First-principles data

DFT-PBEsol predicts that ordered AlP0.5Sb0.5 in R3m has a volume of 24.6 Å^3/atom.
MACE-MPA-0 (machine-learned potential) gives Li2MnCoAs2 in P-4m2 a volume of 15.0 Å^3/atom.
DFT (LDA) gives ordered TiS1.5Se0.5 in P3m1 (remark: without LO-TO splitting) a highest phonon wavenumber at q = 0 (without LO–TO splitting) of 402 cm^-1.
DFT-PBE gives TlCsBr3 in Pm-3m (-3% strain applied along the [110] axis) a volume of 40.2 Å^3/atom.